DFT results

compound  space group  case  method  remark  result
orthorhombic Ti₂ZnN  Cmcm  -  r2SCAN, from the Fermi surface  -  mean free-carrier plasma frequency ωpl 2.97 eV
tetragonal CoSn₂ (cobalt distannide)  I4/mcm  (312) slab  r2SCAN meta-GGA  -  surface formation energy 0.8 J/m^2
AgHg2GaSe4  I-42m  (001) surface  r2SCAN meta-GGA  -  surface formation energy 0.1 J/m^2
tetragonal Ag₂MgGeSe₄  I4̄  -  r2SCAN meta-GGA  -  theoretical minimum direct band gap 1.00 eV
trigonal BiSiTe₃  P3̄1m  -  r2SCAN+rVV10  -  E_form -0.2 eV/atom
InAl2N3  P63mc  -  a fit to the RPA's screening (on r2SCAN's bands)  -  screening wave vector 1.36 Å⁻¹
rhombohedral Ba₃ZnO₄  R3̄c  -  AMSET without the carriers' screening of phonons (r2SCAN's bands fitted to HSE06's, with spin-orbit coupling)  -  AMSET-calculated electron mobility μe at 900 K 2 cm²/(V s); maximum n-type power factor at 900 K (AMSET) 3.4 μW/(cm K²); Seebeck coefficient calculated with AMSET at 900 K and an electron concentration of 10¹⁹ cm⁻³ -469 μV K⁻¹; peak n-type ZT at 900 K with an assumed lattice thermal conductivity 0.26; AMSET-calculated n-type mobility at 900 K along the axis with the second-highest mobility 2 cm²/(V s); Fröhlich scattering rate for electrons in the pristine material at 900 K 880.2 per ps
(100) tetragonal AcVO₄ surface  I4₁/amd  -  r2SCAN+rVV10  -  surface formation energy 0.6 J/m^2
β-Ga2Se3  Cc  -  PBEsol, with HSE06's band energies  -  acoustic-mode share of the resistance to electron transport, to the nearest 5 percent 0.00 %; momentum relaxation time τm of electrons 51 fs; best-axis electron mobility from a full-matrix-element calculation 530 cm²/(V s); magnitude of the thermoelectric power α for electron doping of 10¹⁸ cm⁻³ within that model 250 μV K⁻¹; conduction-band density-of-states mass from the HSE06 band structure 0.18 m_0; percentage of hole resistivity due to acoustic phonon scattering (rounded to the nearest 5%) 5 %
tetragonal Ti₂ReB₂  P4/mbm  -  r2SCAN meta-GGA  -  r2SCAN plasma frequency 3.95 eV; r2SCAN square-wire resistivity ρ (w = 8 nm, T = 300 K) 18.5 μΩ·cm; ρph(77 K) from Ziman's formula with r2SCAN 0.57 μΩ·cm; electron transport lifetime τtr at 300 K (Drude model, r2SCAN) 27.5 fs; r2SCAN relative temperature coefficient of the electron-phonon resistivity, d(ln ρ)/dT, at 300 K 0.469 % per K; ρ_max/ρ_min over crystal directions 2.96
V2GaC  P63/mmc  -  r2SCAN meta-GGA  -  fraction of the positive contribution to thermal expansion canceled by modes with negative Grüneisen parameters at 300 K (r2SCAN) 0.00 %; fully quasi-harmonic mean linear thermal expansivity at T = 300 K computed with r2SCAN 7.7 ppm/°C
orthorhombic Ta₂NbB₄  Immm  -  r2SCAN meta-GGA  -  incompressibility 301 GPa
LiMgAg3  P21/m  -  r2SCAN meta-GGA  -  E_form -0.2 eV/atom
HfTiO4  P21212  temperature: 300  HSE06 hybrid DFT  -  c-axis lattice thermal conductivity at 300 K from the Boltzmann transport equation with HSE06 2.95 W/(m K)
tetragonal CuCd₂AlTe₄  I4̄  temperature: 300  HSE06 hybrid DFT  -  c-axis lattice thermal conductivity at 300 K from the Boltzmann transport equation with HSE06 4.46 W/(m K)
monoclinic Sc₆AsSe₅  C2/m  -  r2SCAN meta-GGA  -  logarithmic moment ω_log of the Eliashberg spectral function at the r2SCAN level 17.5 meV; intrinsic London penetration depth calculated with r²SCAN 63 nm; r2SCAN superconducting coherence length in the clean limit 1278 nm; λ⟨ω²⟩ (r2SCAN) 155 meV²
cubic Zr₄Re₂N  Fd3̄m  -  r2SCAN meta-GGA  -  spin polarization of the current (negative for minority spin) 0.00 %; min. plasma freq. over all directions 2.25 eV; plasma frequency maximized over polarization directions 2.25 eV; resistivity × mean free path (ρλ) 24.1 10⁻¹⁶ Ω m²; ρ0λ along the optimal transport axis 24.1 10⁻¹⁶ Ω m²; resistivity–mean free path product along the least favorable axis 24.1 10⁻¹⁶ Ω m²
tetragonal Sr₃Ta₂O₈  I4₁/a  -  r2SCAN meta-GGA  -  optical permittivity ε_opt 3.83; lowest optical phonon frequency at Γ 61 cm-1; maximum zone-center phonon frequency with LO-TO splitting 816 cm-1
tetragonal AgCd₂InSe₄  I4̄2m  -  r2SCAN+rVV10  -  cell volume per atom 28 Å³ per atom
cubic Sc₃SbTe₃  Pm3̄m  -  r2SCAN meta-GGA  -  G 36 GPa; elastic modulus (E) 90 GPa
monoclinic BiClF₂  P2₁/m  -  r2SCAN+rVV10  -  incompressibility 56 GPa
SiSe  Cmc21  -  r2SCAN+rVV10  -  incompressibility 30 GPa
Mo3Al2Si4  C2  -  r2SCAN meta-GGA  -  electrical resistivity at 300 K 56 μΩ·cm
1T-zirconium ditelluride  P3̄m1  -  rev-vdW-DF2  -  cell volume per atom 30 Å³ per atom
Nb6AlC4  Cmcm  -  r2SCAN meta-GGA  -  magnetization M 0.0 μB per atom
Cs2PtC2  P-3m1  (11-20) surface  r2SCAN meta-GGA  -  surface formation energy 0.3 J/m^2
orthorhombic CaGaO(BO₃)  Ccc2  -  HSE06 hybrid DFT  -  theoretical minimum direct band gap 5.93 eV
calcite-type InBO3  R-3c  -  Boltzmann equation in r2SCAN  -  Wigner coherence term as a fraction of the total lattice thermal conductivity at 300 K (r2SCAN, Boltzmann transport) 1.69 %; κL anisotropy (max/min) at 300 K from the r²SCAN phonon BTE 1.01; lattice thermal conductivity along the least conductive direction at 300 K (BTE, r2SCAN) 16.51 W/(m K); mean relative phonon linewidth at 300 K (BTE, r2SCAN) 1.06 %; κl,avg at T = 300 K (r²SCAN) 16.65 W/(m K)
rhombohedral La₅Fe₂B₆  R3̄m  -  r2SCAN+rVV10  -  maximum atomic magnetic moment μ_max 1.83 Bohr magnetons; μ_0M_s 0.00 T; magnitude of the spin polarization at the Fermi level 0.00 %; energy of the lowest non-ferromagnetic order relative to the ferromagnetic state -65 meV per magnetic atom
monoclinic Bi₂Te₄O₁₁  C2/c  -  HSE06 hybrid DFT  without LO-TO splitting  top zone-centre optical mode 794 cm-1
SrMgCrF7  P21/c  -  Boltzmann equation in the hybrid HSE06  -  relative coherence contribution to the lattice thermal conductivity at 300 K (BTE, HSE06) 49.00 %; average phonon linewidth-to-frequency ratio at 300 K from the Boltzmann transport equation with HSE06 4.70 %
tetragonal NdScSb  I4/mmm  -  r2SCAN, from the optical spectrum  -  Drude plasma energy ħω_p 1.97 eV